TiGeSi in Cmcm, (151) slab by r²SCAN -> E<sub>surf</sub> 1.40 J m-2
iron monoaluminide in P4/mmm, (210) slab by r²SCAN -> E<sub>surf</sub> 2.06 J m-2